| Formula | Symmetry | Functional | Result |
|---|---|---|---|
| K2NiF4-type Ca₂GeO₄ | - | DFT-LDA | directional harmonic mean hole mass ⟨1/m_h*⟩⁻¹ 1.229 m0 |
| Zn₃SnSi₂O₈ | C2/m | hybrid DFT (HSE06) | calculated band gap 3.2 eV |